Simulation summary

formula; symmetry; theory; computed energy band gap [eV]
InGa5Te4S2; Cm; HSE06+D3(BJ); 1.6